Calculated properties

Calculations on [Ir(OH)4(H2O)2] dissolved in water (S = 1/2 state in an octahedral environment) with ωB97M-V/SMD//B3LYP-D4 with no outer waters yield a lowest Ir–OH Wiberg bond index of 0.57, a largest Ir–O(hydroxo) Wiberg bond index of 0.73, a smallest Wiberg bond order among the Ir–OH2 bonds of 0.27 and a highest Wiberg bond index (WBI) between Ir and a coordinated water molecule of 0.28.